Pb$_8$SSe$_3$Te$_4$ in R$\bar{3}$m, bismuth incorporated on the tellurium sublattice (site 1 of 2), sublattice concentration 1/8
functional: r²SCAN
lattice constant a: 8.931 Å
lattice constant c: 21.93 Å
mean distance from the doped site to its 6 nearest neighbours: 3.212 Å
change in volume per atom: -0.352 %

SnPtSe$_4$ in P$\bar{3}$m1, antimony incorporated on the selenium sublattice (site 4 of 4), sublattice concentration 1/24
functional: rVV10
lattice constant a: 3.901 Å
lattice constant c: 21.98 Å
mean distance from the doped site to its 3 nearest neighbours: 2.956 Å
change in volume per atom: -0.258 %